DFT results

## trigonal Hg4SeTe3 (P3m1)
GGA-PBEsol results
remark: without LO-TO splitting
highest zone-center phonon frequency: 159 cm⁻¹

## trigonal MgCdSnS3 (P3m1)
r²SCAN results
formation energy: -0.91 eV per atom

## tetragonal CdSiAs2 (P-4m2)
GGA-PBEsol results
formation energy: 0.00 eV per atom
measured: CdSiAs2 (I-42d): formation enthalpy -74.5 kJ/mol

## monoclinic Mg3VO4 (P2/c), biaxially strained by -1.2% in the (100) plane
r2SCAN0 results
net magnetic moment: 0.00 μB per atom